First-principles data

Within HSE12s, the (001) face of Nb2B3 [No. 63] (4.7 Å thick) (remark: doubtful: it includes the strain energy of another functional's geometry) is found to have an E_surf of 3.51 J/m2.